{"formula": "tetragonal AlB2N2P", "sg": "I-4m2, tetragonal", "case": "(001) plane strained biaxially by -2.4%", "xc": "PBE", "hole mass (harmonic mean over directions) [m_e]": 0.364, "energy relative to the unstrained cell [meV/atom]": 14.74, "mean in-plane stress, positive in tension [GPa]": -10.52}
{"formula": "orthorhombic Li2PdO2", "sg": "Immm, orthorhombic", "case": "uniaxial strain ∥ [010]: -2.25%, transverse dimensions constant", "xc": "PBE", "remark": "doubtful", "hole mass (harmonic mean over directions) [m_e]": 1.507}
{"formula": "rock-salt MgSe", "xc": "PBE", "hole mass (harmonic mean over directions) [m_e]": 0.356}
{"formula": "trigonal GaAlP2", "sg": "P3m1, trigonal", "xc": "PBEsol", "hole mass (harmonic mean over directions) [m_e]": 0.320, "shear modulus (Hill average) [GPa]": 47.75, "Young's modulus (Hill average) [GPa]": 120.8, "elastic constant C11 [GPa]": 155.9, "elastic constant C12 [GPa]": 57.10}
{"formula": "zinc-blende BAs", "xc": "SCAN", "hole mass (harmonic mean over directions) [m_e]": 0.231}
{"formula": "trigonal BaAlGeH", "sg": "P3m1, trigonal", "case": "(0001) plane strained biaxially by -1%", "xc": "BLYP", "remark": "doubtful", "hole mass (harmonic mean over directions) [m_e]": 0.185}
{"formula": "zinc-blende CdSe", "sg": "F-43m, cubic", "case": "(001) plane strained biaxially by +0.5%", "xc": "GLLB-SC", "hole mass (harmonic mean over directions) [m_e]": 0.238, "measured": "unstrained CdSe (P63mc): hole mass = 0.6 m_e (density-of-states)"}
{"formula": "zinc-blende BP", "sg": "F-43m", "case": "at 3 GPa", "xc": "PBEsol", "hole mass (harmonic mean over directions) [m_e]": 0.277}
{"formula": "ZnTe", "case": "-3.6% (001) biaxial strain, out-of-plane dimension fixed", "xc": "LDA", "hole mass (harmonic mean over directions) [m_e]": 0.186, "measured": "unstrained ZnTe (F-43m): hole mass = 0.6 m_e (300 K)"}
{"formula": "T2-MgAl2C2", "case": "at 8 GPa", "xc": "r2SCAN", "hole mass (harmonic mean over directions) [m_e]": 0.604}
{"formula": "cubic LiI", "sg": "Fm-3m, cubic", "xc": "r2SCAN", "hole mass (harmonic mean over directions) [m_e]": 0.832}
{"formula": "rhombohedral ZnSiN2", "sg": "R-3m, rhombohedral", "case": "(0001) plane strained biaxially by +1.6%", "xc": "PBEsol", "remark": "doubtful", "hole mass (harmonic mean over directions) [m_e]": 0.675}